m-hafnium oxide, Sn(Hf)-Si(Hf) associate, charge -1, spin 1/2, about C1 symmetry, nucleus: Sn with 6 O at 2.05 to 2.44 Å, part of the defect and with the most spin
functional: HSE
remark: this charge is never the stable one
integrated spin magnetization in the atom's Voronoi volume: 0.416 electrons
local s-channel spin population (PAW-sphere projection): 0.457 electrons
atomic p spin population ρ_p (PAW sphere): 0.063 electrons
f-projected spin magnetization within the atom's PAW sphere: 0.003 electrons